With B1WC, we obtain for Cs₂F₆Mn (P3̄m1) (biaxial ε_∥ = -2%, (0001) plane) a calculated band gap E_g of 4.98 eV.
Calculations on TiTe5 (Cmmm) with HSE03 yield a calculated band gap E_g of 0.00 eV.
With HSE, we obtain for Au₄LaPb₃ (P4/mmm) a calculated band gap E_g of 0.00 eV.
Calculations on GeMg₂O₆Sn₃ (Cm) (in the unit cell of Mg₂CdSn₃O₆) with HSE yield a calculated band gap E_g of 1.81 eV.